Simulation summary

Within WC, Tl2ClBr in P4/mmm (remark: doubtful) is found to have a hole conductivity effective mass (directional harmonic mean) of 0.422 m0.
Within DFT (PBE), cubic Sr2NiWO6 in Fm-3m (external pressure of 2 GPa) (remark: doubtful) is found to have a hole conductivity effective mass (directional harmonic mean) of 0.708 m0.
ScGaAl4N6 in Cm was studied in DFT (PBEsol) (remark: doubtful), where its hole conductivity effective mass (directional harmonic mean) equals 2.210 m0.
Within DFT (LDA), InBiC3N6 in R3c is found to have a hole conductivity effective mass (directional harmonic mean) of 2.427 m0.